{"formula": "diamond-cubic Ge", "case": "(Bi_Ge + Al_Ge) complex, experimental lattice constants, q = 0, C_3v point group", "xc": "hybrid DFT (HSE06)", "mean distance from Al to 3 Ge neighbours (for the defect's Al, 64-site cell, one k-point) [Å]": 2.414}